r2SCAN run on B4LiV (space group P6/mmm) finished: formation energy = -0.5 eV per atom
r2SCAN+rVV10 run on La(NH2)Te (space group Pnma) finished: formation energy = -1.1 eV per atom
r2SCAN run on AlCs2F6Li (space group R-3m) finished: formation energy = -3.4 eV per atom
HSE06 run on CoMn3O4 (space group Pm) finished: formation energy = -1.8 eV per atom
r2SCAN+D4 run on AsP3S4 (space group R3m) finished: formation energy = 0.0 eV per atom
r2SCAN run on Mn2O3 (space group C2/c) finished: formation energy = -2.0 eV per atom [measured: Mn2O3 (Mn2O3 type, Ia-3): formation enthalpy = -232.1 kcal/mol (298 K)]
PBE run on Fe2NiP6 (space group Pnnm) finished: formation energy = -0.5 eV per atom
r2SCAN run on TaIrBe (space group Pnma) finished: formation energy = -0.6 eV per atom